Computed values

Compound & Space group & System & Method & Remark & Approximate relative contribution of titanium to the PDOS at E_F [%] & Approximate relative contribution of silicon to the PDOS at E_F [%] & Approximate relative contribution of oxygen to the PDOS at E_F [%] \\
\hline
TiSi2 & Cmcm, orthorhombic & oxygen atoms inserted at random interstitial positions, N_defects/N_sites = 12.1/100 & r2SCAN on PBEsol geometries & a cell changed shape, which a film might not allow & 77 & 20 & 3 \\